Calculated properties

Ga2 Hf1 Ir4 Zr1 in Cmmm by SevenNet-l3i5 (machine-learned potential) => bulk modulus K 206 GPa
Ba2Bi2O2Te3 in C2/m by PBEsol => bulk modulus K 36 GPa
LaSiAl3 in I4mm by PET-MAD-S 1.6 (machine-learned potential) => bulk modulus K 85 GPa
Sr2Br3Cl in P-4m2 by PET-OMAD-S (machine-learned potential) => bulk modulus K 32 GPa